## hexagonal Zr3Ir2AuAl3 (P-62m, No. 189)
DFT-r2SCAN results
shear modulus: 64.7 GPa
Young's modulus: 172 GPa
Poisson ratio: 0.33
density: 9.74 g/cm³
hydrostatic bulk modulus: 165 GPa
universal anisotropy index: 1.9

## Cs4Bi2CdCl12 (R-3m)
r²SCAN + SOC results
valence spin splitting: 0.00 meV
valence spin splitting coefficient α: 0.00 eV Å
conduction spin splitting: 0.00 meV
conduction spin splitting coefficient α: 0.00 eV Å

## Ca11Au4Sn9 (Cmmm)
DFT-r2SCAN results
plasma frequency: 3.74 eV
rms Fermi velocity: 6.32 ×10⁵ m/s
resistivity times mean free path: 24.0 ×10⁻¹⁶ Ω m²
lowest plasma frequency: 1.74 eV
highest plasma frequency: 5.92 eV
resistivity times mean free path along best axis: 10.5 ×10⁻¹⁶ Ω m²

## LaTiPt2Cu (I-4m2)
DFT-r2SCAN results
interband ε2 (3 eV): 14
interband ε2 (5 eV): 8.2

## orthorhombic La2PdPt (Amm2, No. 38)
DFT-r2SCAN results
interband ε2 (0.5 eV): 34
interband ε2 (0.75 eV): 23
interband ε2 (1 eV): 13
interband ε2 (1.25 eV): 11
interband ε2 (1.5 eV): 12
interband ε2 (2 eV): 16

## tetragonal SrMgPdSn2 (P4/nmm, No. 129)
DFT-r2SCAN results
remark: metallic, and in good metals electrons carry most of the heat
bulk over shear modulus: 2.13
longitudinal sound speed: 4.00 km/s
transverse sound speed: 2.15 km/s
mean sound speed: 2.40 km/s
Debye temperature: 243 K
minimum lattice thermal conductivity: 0.54 W/(m K)

## Ti8AlC4 (I4/m)
DFT-r2SCAN results
absorption of a small sphere in water (400 to 700 nm): 14 μm²/μm³
absorption of a small sphere in water (700 to 1350 nm): 6.3 μm²/μm³

## Tb10B2Br15 (P-1)
r²SCAN+rVV10 results
unscreened plasma energy of free electrons: 1.15 eV
least unscreened plasma energy over polarisations: 0.67 eV
lowest plasmon: 16.80 eV
sunlight absorbed by an opaque piece: 76 %
daylight through a 10 nm film: 63 %
width of hyperbolic range: 0.00 eV